Computed values

crystal & method & remark & result \\
\hline
the gas-phase reaction Sn(OMe)4 + H2S → Sn(OMe)3(SH) + MeOH & transition-state theory on r2SCAN-D4//PBE0-D3(BJ) & not checked against measurements; the reactants first form a complex; the barrier from the reactants' complex may be much higher & log10 of the rate per molecule in s⁻¹ under 100 Pa of the co-reactant (200 °C) 4.1; log10 of the rate per molecule in s⁻¹ under 100 Pa of the co-reactant (300 °C) 3.8; log10 of the rate per molecule in s⁻¹ under 100 Pa of the co-reactant (400 °C) 3.6 \\
gas-phase dissociative electron attachment e⁻ + AlH(tBu) → AlH + tBu⁻ & CCSD(T)//ωB97X-D3(BJ) & not checked against measurements & thermochemical threshold energy at 0 K 1.42 eV \\